First-principles data

[r2SCAN] hydroxylated monoclinic HfO2(001), with 7.6 bridging OH per nm², one impact of a neutral 25 eV Ar atom, incident along the normal, aimed at a point 0.1 Å from the highest Hf atom, on a line that passes 1.83 Å from O at the top and 1.78 Å from O 0.3 Å below the top, slab at 0 K, at the moment of the greatest force on the projectile (remark: not checked against measurements; one trajectory, not a mean): potential energy (relative to the slab at rest and the projectile far away) = 19.52 eV
[ωB97M-V/SMD//B3LYP-D4 with no outer waters] aqueous conversion of [Ga(C5H10NO2S)(H2O)4]²⁺ (octahedral, singlet, ligand bound by 1 amine N and 1 carboxyl O) to [Ga(C5H11NO2S)(OH)(H2O)4]²⁺ (octahedral, singlet, ligand bound by 1 carboxyl O, protonated at amine N), balanced by liquid water; ligand, in any protonation state: L-methioninate (remark: not checked against measurements): standard Gibbs energy change at 25 °C = 12.4 kJ/mol
[RPBE//rev-vdW-DF2] N₂O* dissociation to NO* + N* on (CH₃)₃CN/Mo(110) with 2.9 (CH₃)₃CN species/nm², 1.75 nm² surface supercell (remark: the clean surface's cell may differ in width; the clean surface's value is doubtful): energy of the transition state less that on the clean surface, both relative to the gas = 0.20 eV
[PBEsol] Si(001)-(2×1) surface terminated with hydrogen except at the reaction site, band of the symmetric C-H stretch of CH3 bonded to Si (one mode per cell) at the reacting site after the step SiH3CH3(g) → SiH3* + CH3* (at the two atoms of one dimer (bare Si and bare Ge)), 2.4 nm² supercell (remark: not checked against measurements; the product may have lower forms): infrared intensity (per cell, field normal to the surface) = 1.2 km/mol
[r2SCAN-D4//ωB97X-D3(BJ)] pre-reaction complex for the gas-phase abstraction reaction ScBr₃ + CH₃ → ScBr₂ + CH₃Br, spin doublet (remark: not checked against measurements): enthalpy at 298 K relative to the separated reactants = -55.4 kJ/mol
[r2SCAN] amorphous Ga2O3, O atom (bonded to 3 Ga; 1.44 Å from the defect) at an O vacancy (charge 0; the missing O was bonded to 4 Ga; nearest metals Ga at 2.0 Å, Ga at 2.1 Å, Ga at 2.3 Å, Ga at 2.3 Å and Ga at 3.1 Å) (remark: not checked against measurements; a learned potential made the glass; with the core hole its sign may differ): initial-state O 1s binding-energy shift (relative to its element's mean in the defect-free film) = -0.47 eV, initial-state O 1s binding-energy shift (relative to the same atom without the defect) = -0.75 eV
[PBEsol + SOC + Landauer transport] Sn at the Σ3 (112)[11̄0] symmetric tilt grain boundary (coherent twin) in bcc W, on W sites, solute coverage 8.13 atoms/nm² (remark: the same calculation in r2SCAN missed its lab check on pure metals' clean boundaries; may not be converged): specific resistance added to the clean boundary's = 1.15 fΩ m², specific resistance = 2.34 fΩ m², mean electron reflection probability = 64.7 %, Landauer conductance per area = 0.2762 ×10¹⁵ S/m²
[DD-r2SCAN] HfZrO4 (Pc), Sr on Hf's site next to Y on Hf's site, an ordered alloy, in its lowest form at each charge (remark: not checked against measurements): relaxation volume (charge -1, Fermi level at the valence band top) = 20.4 Å³, relaxation volume (charge -1, Fermi level at the conduction band bottom) = 18.3 Å³, slope of the formation energy with tensile biaxial strain in the (001) plane (charge -1, Fermi level at the valence band top) = -331 meV/%, slope of the formation energy with tensile strain under uniaxial stress along [100] (charge -1, Fermi level at the valence band top) = -109 meV/%
[PBEsol at r2SCAN's lattice] zinc-blende GaAs (F-43m), Zn on Ga's site next to interstitial H, charge 0, C3v symmetry, local vibrational mode: the 2nd highest of 2, a bend or wag of H across its bonds to As and Zn, 2-fold degenerate: harmonic wavenumber (64-site cell, one k-point) = 374 cm-1
[RPBE//rev-vdW-DF2] AlCl3 adsorbed on Al/Rh-terminated RhAl(110) precovered with 5.9 Cl per nm², 1.01 nm² cell (remark: the same calculation in rev-vdW-DF2 missed its lab check on clean surfaces; an adsorbed state may be short-lived; it may split as it lands): change in adsorption energy from the clean surface (positive if weaker) = 1.46 eV
[transition-state theory on PBE0-D3(BJ) with Lindemann falloff] gas-phase reaction Sc(Me-amd)3 → Sc(Me-amd)2(CH3) + CH3NCNCH3, Me-amd: N,N'-dimethylacetamidinate (remark: the same calculation in ωB97M-V missed its lab check on main-group rates; the saddle lies below the separated products; a bond opens before this saddle, over an unknown barrier): log10 of an upper bound on the rate constant in s⁻¹ (300 °C, in 100 Pa of N2) = -8.4
[RPBE on rescaled r2SCAN geometries] Ta₂C (#164), V_C–B complex, B in 6-fold Ta coordination (remark: not checked against measurements): binding energy of interstitial B to the vacancy (positive if they attract, without zero-point energy) = 2.77 eV, binding energy of interstitial B to the vacancy (positive if they attract, with zero-point energy from r2SCAN) = 2.77 eV
[ωB97M-V/SMD//B3LYP-D4] Sn(CH₃)₂(OH)-OSn(OH)₂CH₃ in water, prior to attack on the bond marked by the dash: Sn-O Wiberg bond order (bond to the leaving group) = 0.64, intrinsic atomic orbital charge on the central Sn = 1.76 e, intrinsic atomic orbital charge on the leaving O = -1.06 e, HOMO energy = -9.970 eV, LUMO energy (may be a diffuse state) = 0.330 eV
[r2SCAN] amorphous oxide of In and Ga in the atomic ratio 3:1, In atom (bonded to 5 O; 3.56 Å from the defect) at interstitial H (charge +1; as a hydroxyl; nearest metals In at 2.4 Å, In at 2.6 Å, In at 2.6 Å, In at 2.8 Å and In at 2.9 Å) (remark: such values missed their lab check, which had only other elements; a learned potential made the glass): quadrupole coupling C_Q of ¹¹⁵In = -256 MHz, field-gradient asymmetry η = 0.53
[HSE06] 4H-SiC (P63mc), P on C's site next to interstitial O, 4H polytype, charge 0, spin 1/2, on the quasi-cubic site of C, about C1 symmetry, nucleus: C with 4 Si at 1.86 to 1.90 Å, 5.4 Å from the atom with the most spin (remark: this charge is never the stable one; probably depends on the cell's size; sensitive to the k-mesh): net spin on the atom (in its Voronoi cell) = 0.013 electrons, net s spin on the atom (in its PAW sphere) = 0.005 electrons, net p spin on the atom (in its PAW sphere) = 0.004 electrons
[r2SCAN with HSE06 band edges] ceria (CeO2) (Fm-3m), Au on Ce's site (remark: spin-orbit coupling matters here, and is left out; less sure for a partly filled d or f shell; r2SCAN misplaces the host's 4f levels; a lower state may be missing; the host's gap may be too narrow): transition level above valence band (-1/-2) = 2.80 eV, transition level below conduction band (-1/-2) = 0.82 eV, transition level above valence band (-2/-3) = 3.07 eV, transition level below conduction band (-2/-3) = 0.56 eV
[r2SCAN+rVV10] TeO₂ (amorphous), reaction Te-O + H2O → Te-OH + H-O of one molecule with one Te-O bond, Te–O site (1.88 Å, chosen for a low product energy), product: attacked Te bonded to 3 O, leaving O to 2 Te, angle 129° relative to the bond (remark: a learned potential made the glass; the molecule splits at another bond first; the attacked bond doesn't fully break): Bader charge of the attacked Te = 2.41 e, Bader charge of the leaving O = -1.22 e, Bader charge of the molecule's O = -1.26 e, Bader charge of the transferred H = 0.65 e
[r2SCAN+rVV10] pristine β-Si₃N₄(0001), surface Si atom (bonded to 3 N, and to N of the adsorbate; 0.2 Å below the adsorbate-free surface's top heavy atom) beside reacted SiH2(NEt2)2 (split into C8H21N2Si (on N and Si) and H (on Si)), coverage 0.67 × 10¹⁴ cm⁻² (remark: the surface is metastable, as it has a lower form; other products may be lower): shortest bond length Si-N = 1.62 Å, longest bond length Si-N = 1.79 Å, bond length Si-N (to the adsorbate) = 1.95 Å
[PBEsol (partly with r2SCAN force constants) + T-matrix and Boltzmann transport] Ge, point defect I_Ge, BTE-RTA, T = 300 K, q = +1, n_def = 1e20 cm⁻³, carrier-phonon scattering not included (remark: the same calculation in r2SCAN missed its lab check on dopants that give free carriers; rough, as its electronic state depends on the k-points; the host's gap nearly or wholly closes in this functional; the force constants are rough): phonon frequency (below which 50% of the heat is carried) = 0.81 THz, phonon mean free path (below which 50% of the heat is carried) = 770 nm
[HSE06] interstitial oxygen in a monoclinic HfO₂(010) stack between Mo(110) electrodes, interface 1, 3.5 Å between the defect and the outermost electrode plane, in m-phase HfO₂, 9.4·10¹³ cm⁻² (remark: one site in one model; the defect moves or rebonds away from this site; only one void was searched; not checked against measurements): formation energy at the electrode's Fermi level (against O2 molecules) = -4.42 eV
[PBEsol] Pd_n cluster (n = 4) on silylated α-cristobalite SiO₂(101) (OSiMe3 coverage 2.4 nm⁻², OH coverage 2.4 nm⁻²), lowest total energy among the structures sampled, no cluster-surface reaction (remark: the same calculation in r2SCAN+rVV10 missed its lab check; may include a change of the surface itself; an atom lies within the surface; rests on an intact structure that is metastable against reacting with the surface): binding energy per atom against isolated adatoms (positive if bound) = 0.39 eV, energy to detach one atom as an isolated adatom = 1.02 eV, energy to split into adsorbed clusters of 2 and 2 atoms = 1.08 eV
[r2SCAN molecular dynamics] clean Cu(111) surface after addition of 18.2 N/nm², recoil ejection of N from the surface, momentum imparted along the outward normal to the topmost atom, N, held to the surface by 4 N-Cu bonds, 0.66 nm² surface cell at 0 K (remark: this method missed its lab check on differences between elements' cohesive energies; may be off, as the trajectory didn't conserve energy well; from the kinematics of one elastic head-on hit from behind, so not a sputtering threshold): minimum He ion energy to give the threshold recoil = 8.95 eV, minimum Ne ion energy to give the threshold recoil = 6.39 eV, minimum Ar ion energy to give the threshold recoil = 8.05 eV, minimum Kr ion energy to give the threshold recoil = 12.6 eV, minimum Xe ion energy to give the threshold recoil = 17.8 eV, minimum electron energy to give the threshold recoil = 38.1 keV
[HSE06 ΔSCF on r2SCAN+rVV10 geometries] hydroxylated monoclinic ZrO2(-111), with 4.5 bridging OH per nm², surface O atom (bonded to H and Zr; accepting an H bond from N; 0.4 Å above the adsorbate-free surface's top heavy atom) beside intact adsorbed (3-aminopropyl)triethoxysilane, coverage 0.75 per nm² (remark: its lab check passed, but had no case like this; a bond of the surface opens): core-level O 1s binding energy (from the vacuum level of the adsorbate-free surface, calibrated to one measured line) = 535.42 eV, core-level O 1s binding-energy shift (relative to the substrate's own line) = 0.79 eV
[HSE06] Si vacancy near the HfSiO₄/Si(001) interface, 4.6 Å into the silicon beneath its HfSiO₄-covered top (001) surface (interface 1), position bonded to 4 Si (remark: one site in one model; this method missed its lab check): isotropic Si-29 hyperfine coupling of the atom with the most spin (charge state -1) = -328.9 MHz
[r2SCAN+rVV10] bilayer of GaSe-type GaInS2 (S-In-Ga-S from the bottom) on GaSe with its upper layer shifted 1/6 of the cell's long diagonal from AbbA AbbA stacking, sites lettered from the bottom, anions in capitals, strained to a common lattice, AbbA BccB is at 1/3 (remark: not checked against measurements): energy relative to AbbA BccB stacking = 41.65 meV per unit cell, interlayer spacing between the facing atomic planes = 3.562 Å, electrostatic potential step (vacuum above minus below) = 335.6 mV
[r2SCAN] SnO₂ (P42/mnm) doped on the O site at an atomic ratio Br/(Br + O) = 1.04% (5.7×10²⁰ cm⁻³), periodic impurities in the neutral charge state, lattice vectors from r2SCAN before doping, defect point group C_2v, SOC off (remark: not checked against measurements; another form is close in energy, and other methods may prefer it): number of free electrons per dopant = 1
[RPBE//rev-vdW-DF2] cleavage of SiHCl₃* into SiCl₃* and H* on CsCl-structured RuSi(110) with Ru/Si termination and 12.3 preadsorbed O per nm², 0.97 nm² surface supercell (remark: the surface itself rearranges; the layer rearranges into a lower form than its reference; the layer has a lower arrangement that the search missed; the barrier may be too high, as the path starts above the reactants' lowest state; counts from the reactant's rearranged layer; the top may be too high, as its layer is in a higher form than the reactant's; the search may have missed a lower arrangement of the layer; may include a further rebuilding of the surface; the reactant is unbound in this method, so this means little): activation barrier from the adsorbed reactant = 2.22 eV
[RPBE//rev-vdW-DF2] decomposition of adsorbed CH₃C(CH)O to adsorbed CH₃CO and adsorbed CH on the Pt(111) surface (remark: not checked against measurements): reaction energy (each species adsorbed separately) = -0.52 eV
[rev-vdW-DF2//r2SCAN+rVV10] hydroxylated wurtzite ZnO(10-10), with 3.0 terminal OH, 3.0 bridging OH and 3.0 H2O per nm², etch step *Zn + *OH + HF(g) + H2O(g) → *Zn-F + H2O(g) + H2O(g) (HF turning OH into H2O, with H2O as the proton's relay), 1.34 nm² supercell (remark: not checked against measurements): co-adsorption energy of both molecules before reaction (negative if bound) = -1.30 eV, reaction energy (from the separated reactants to the separated products) = -0.29 eV, reaction energy (from the separated reactants to the adsorbed products, before desorption) = -1.20 eV, desorption energy of both gaseous products = 0.92 eV
[RPBE//rev-vdW-DF2] reaction Ru(CH2CHCHCH2)(PhEt)* → Ru(PhEt)* + CH2CHCHCH2* on Ru(10-15) precovered with 5.9 NH per nm², 1.69 nm² cell, PhEt: ethylbenzene (remark: the layer rearranges into a higher form than its reference, and a lower one may exist; the search may have missed a lower arrangement of the layer; the reactant is unbound in this method, so this means little): activation barrier from the adsorbed reactant = 0.41 eV
[HSE06] AlN, S_N–Mg_Al complex, q = +1, S = 1/2, approximate Cs symmetry: net spin on all the Al atoms = 0.00 electrons, net spin on all the Mg atoms = 0.03 electrons, net spin on all the N atoms = 0.92 electrons, net spin on all the S atoms = 0.05 electrons
[r2SCAN] amorphous In2O3, In atom (bonded to 5 O; to 6 O without the defect; 2.31 Å from the defect) at an O vacancy (charge +2; the missing O was bonded to 3 In; nearest metals In at 2.3 Å, In at 2.4 Å, In at 3.3 Å, In at 3.4 Å and In at 4.0 Å) (remark: such values missed their lab check, which had only other elements; a learned potential made the glass; includes a lasting rearrangement of the glass; the sign means little, as η is near 1): quadrupole coupling C_Q of ¹¹⁵In = 215 MHz, field-gradient asymmetry η = 0.96